Computed values

[r²SCAN] As4Ge3 (No. 215): Ge–As nearest-neighbor distance = 2.47 Å
[r²SCAN] CaN4Nb2Ni (No. 63): magnitude of the Ni quadrupole coupling constant = 9.92 MHz, highest pure quadrupole resonance frequency of nickel = 5.23 MHz, principal EFG component V_zz at the Nb site = -3.23 ×10²¹ V/m², EFG asymmetry parameter η at the Nb site = 0.53, magnitude of the Nb quadrupole coupling constant = 25.0 MHz, highest pure quadrupole resonance frequency of niobium = 4.07 MHz